Simulation summary

Zr2Ni2AlSb [I-42d] by r2SCAN -> magnitude of the Ni quadrupole coupling constant 14.5 MHz, highest nuclear quadrupole resonance frequency of nickel 8.27 MHz, main component Vzz of the EFG tensor at Al -0.29 ×10²¹ V/m², quadrupole asymmetry parameter for aluminum 0.00, magnitude of the Al quadrupole coupling constant 1.04 MHz, highest nuclear quadrupole resonance frequency of aluminum 0.312 MHz
SrNi2Ir [Pmmn] by r2SCAN -> magnitude of the Ni quadrupole coupling constant 20.5 MHz, highest nuclear quadrupole resonance frequency of nickel 10.8 MHz
La2Mo2Ge2C [C2/m] by r2SCAN -> magnitude of the Mo quadrupole coupling constant 4.66 MHz, highest nuclear quadrupole resonance frequency of molybdenum 1.32 MHz, main component Vzz of the EFG tensor at Ge 10.5 ×10²¹ V/m², quadrupole asymmetry parameter for germanium 0.01, magnitude of the Ge quadrupole coupling constant 49.7 MHz, highest nuclear quadrupole resonance frequency of germanium 8.29 MHz
intermetallic Hf2Co3Zn [R-3m] by r2SCAN -> magnitude of the Co quadrupole coupling constant 28.7 MHz, highest nuclear quadrupole resonance frequency of cobalt 6.11 MHz, main component Vzz of the EFG tensor at Zn -2.73 ×10²¹ V/m², quadrupole asymmetry parameter for zinc 0.00, magnitude of the Zn quadrupole coupling constant 8.05 MHz, highest nuclear quadrupole resonance frequency of zinc 2.42 MHz
Ba3ZnON2 [P4/mmm] by r2SCAN -> magnitude of the O quadrupole coupling constant 1.43 MHz, highest nuclear quadrupole resonance frequency of oxygen 0.430 MHz, main component Vzz of the EFG tensor at N 2.75 ×10²¹ V/m², quadrupole asymmetry parameter for nitrogen 0.00, magnitude of the N quadrupole coupling constant 1.36 MHz, highest nuclear quadrupole resonance frequency of nitrogen 1.02 MHz
IrPdB (iridium palladium boride) [Fdd2] by r2SCAN -> magnitude of the B quadrupole coupling constant 0.821 MHz, highest nuclear quadrupole resonance frequency of boron 0.474 MHz
LaNiSi3 (lanthanum nickel silicide) [Cmmm] by r2SCAN -> magnitude of the Ni quadrupole coupling constant 15.4 MHz, highest nuclear quadrupole resonance frequency of nickel 7.81 MHz
Na4Zr2Ge3O12 [R-3c] by r2SCAN -> magnitude of the Ge quadrupole coupling constant 12.3 MHz, highest nuclear quadrupole resonance frequency of germanium 1.98 MHz
HfVGe (hafnium vanadium germanide) [P4/nmm] by r2SCAN -> magnitude of the V quadrupole coupling constant 0.557 MHz, highest nuclear quadrupole resonance frequency of vanadium 0.119 MHz, main component Vzz of the EFG tensor at Ge -0.37 ×10²¹ V/m², quadrupole asymmetry parameter for germanium 0.00, magnitude of the Ge quadrupole coupling constant 1.77 MHz, highest nuclear quadrupole resonance frequency of germanium 0.294 MHz
BaCaSn3 [Cmcm] by r2SCAN -> magnitude of the Ca quadrupole coupling constant 0.045 MHz, highest nuclear quadrupole resonance frequency of calcium 0.009 MHz
NaCr2ThO8 (sodium chromium thorium oxide) [I-4m2] by r2SCAN+U -> magnitude of the Th quadrupole coupling constant 2215 MHz, highest nuclear quadrupole resonance frequency of thorium 665 MHz
RaYCuCoO5 [P4/nmm] by r2SCAN+U -> magnitude of the Cu quadrupole coupling constant 42.8 MHz, highest nuclear quadrupole resonance frequency of copper 21.4 MHz, main component Vzz of the EFG tensor at Co 19.0 ×10²¹ V/m², quadrupole asymmetry parameter for cobalt 0.00, magnitude of the Co quadrupole coupling constant 193 MHz, highest nuclear quadrupole resonance frequency of cobalt 41.4 MHz